Simulation summary

| Formula | Symmetry | Functional | Remark | E_f [eV atom⁻¹] |
|---|---|---|---|---|
| VMo4Si3 | I4/mcm | LDA | doubtful: it includes the strain energy of another functional's geometry | -0.52 |
| VIrCoAl | F-43m | SevenNet-0 (machine-learned potential) | - | -0.62 |
| Pt6Cu8SnPb | P-1 | r²SCAN | - | -0.15 |
| KNa2H3Cl6 | C2/m | r²SCAN | - | -1.34 |